Computed values

crystal, space group, case, theory, remark, result
"O-O dimer formed by self-trapped holes (peroxide, defect charge +2) in an amorphous oxide with cation ratio In:Ga:Zn = 5:1:6", -, "on atoms within a few Å of an O site at the top of the valence band, originally bonded to Ga at 1.88 Å, Zn at 2.00 Å, In at 2.15 Å, Zn at 2.17 Å, Fermi level at the conduction band minimum, against the perfect film", DD-PBE0, "a learned potential made the glass; not checked against measurements, and a related check on crystals missed; one site in one model; includes a lasting rearrangement of the glass", energy required to form the defect in charge state +2 3.29 eV
"HBr/Si(111):Cl, with each top-layer Si bonded to a single Cl", -, "molecular adsorbate, areal density 0.87 nm⁻²", r²SCAN+rVV10, -, "q_ads (Bader, net) 0.00 e; vacuum energy level shift on adsorption 0.28 eV"
cubic cadmium sulfide, "F-43m, no. 216", Ge atom occupying a Cd lattice site (Ge_Cd), HSE, -, transition level (0/2+) above E_v 1.50 eV; transition level (0/2+) below E_c 0.61 eV
"HCOOH on m-HfO2(-111) bearing 2.3 singly coordinated OH, 2.3 bridging OH and 2.3 molecular H2O per nm²", -, "molecular adsorbate, areal density 0.76 nm⁻²", r²SCAN+rVV10, "at best metastable, as a reacted form is lower in r2SCAN+rVV10", "length of the shortest adsorbate-to-surface O-Hf bond 2.22 Å; H-bond distance (shortest), adsorbate O-H donor, H···O acceptor 1.34 Å; largest O-H bond length change, adsorbed minus free molecule 0.140 Å; largest C-O bond length change, adsorbed minus free molecule -0.069 Å; largest C-H bond length change, adsorbed minus free molecule -0.002 Å"